Computed values

r2SCAN+rVV10 run on ZrN(100)/WSi2N4 monolayer junction finished: unrelaxed work of separation = 0.587 J/m², spacing = 3.01 Å, work function of the contact = 2.22 eV, change of vacuum level on adding the sheet = 0.621 eV